Computed values

[LDA] monoclinic ZrO₂: energy relative to the fluorite phase = -16.50 meV per atom
[SCAN] anatase HfO₂ [I4₁/amd, #141] (remark: doubtful: it includes the strain energy of another functional's geometry): energy relative to the fluorite phase = -59.27 meV per atom
[MACE-MPA-0 (machine-learned potential)] BiO₂ [P4₂/mnm, #136], rutile-type starting structure: energy relative to the fluorite phase = -81.72 meV per atom
[PET-OMat-S (machine-learned potential)] LaH₂ [P4₂/mnm, #136]: energy relative to the fluorite phase = 244.4 meV per atom
[MACE-MPA-0 (machine-learned potential)] CoSi₂ [I4/mmm, #139]: energy relative to the fluorite phase = 388.4 meV per atom
[WC] NiSi₂ [I4/mmm, #139] (remark: doubtful: it includes the strain energy of another functional's geometry): energy relative to the fluorite phase = 387.0 meV per atom
[PBEsol] CaF₂ [Pnma, #62]: energy relative to the fluorite phase = 41.83 meV per atom
[LDA] CeO₂ [P4₂/mnm, #136]: energy relative to the fluorite phase = 220.0 meV per atom
[PBEsol] cotunnite-type ThO₂: energy relative to the fluorite phase = 138.4 meV per atom